When substitutional Cu on the Ga site (Cu_{Ga}) in wurtzite GaN (P6₃mc) (charge -1, spin 1/2, about Cs symmetry, nucleus: Ga with 4 N at 1.92 to 1.97 Å, 3.14 Å from the atom with the most spin, mean of 2 alike) is calculated with HSE06, the quadrupole coupling eQVzz/h of ⁶⁹Ga is -9.58 MHz, the field-gradient asymmetry η is 0.83, the net spin on the atom (in its Voronoi cell) is 0.001 electrons, the net s spin on the atom (in its PAW sphere) is -0.001 electrons, the net p spin on the atom (in its PAW sphere) is -0.001 electrons and the net d spin on the atom (in its PAW sphere) is 0.002 electrons.